According to optB86b-vdW on r2SCAN geometries, a Ru substitutional on N in TiN (titanium nitride) in Fm-3m, No. 225 (remark: not checked against measurements) has a solution energy (against bulk Ru and N2) of 8.20 eV.
According to RPBE on rescaled r2SCAN geometries, the H interstitial in TiSi2 (titanium silicide) in Cmcm, No. 63 (most stable site, H taken from H2 gas) (remark: not checked against measurements) has a solution energy (without zero-point energy) of 1.21 eV and a solution energy (with zero-point energy from r2SCAN) of 1.27 eV.